DFT results

1. MgO (space group Fm-3m), Ga on Mg's site next to Sc on Mg's site, charge +1, spin 1/2, about C2v symmetry, nucleus: Mg with 6 O at 2.07 to 2.11 Å, 4.24 Å from the atom with the most spin, mean of 2 alike: DD-PBE0 on HSE06 geometries (remark: this charge is never the stable one) ²⁵Mg quadrupolar coupling constant C$_{Q}$ -1.84 MHz, Voronoi spin population of the atom 0.008 electrons